Simulation summary

- hydroxylated wurtzite ZnO(0001) with a bridging OH density of 5.6 × 10¹⁴ cm⁻², Si atom (in SiH3; bonded to 3 H, and to O of the surface) of reacted SiH4 (split into SiH3 (on O) and H (on Zn)), coverage 0.92 per nm²: r2SCAN+rVV10 (remark: the slab has an unscreened polarization field; other products may be lower) shortest Si-H bond distance 1.48 angstrom, max. Si-H bond distance 1.51 angstrom, Si–O bond length to the surface 1.61 angstrom, perpendicular height above the outermost heavy atom of the adsorbate-free substrate 1.6 angstrom